* CsGe3P3 (space group Pmc21): SevenNet-l3i5 (machine-learned potential) (remark: doubtful: it relaxed to a cell whose proportions differ from the given one's by over 8%) ΔEf -0.22 eV per atom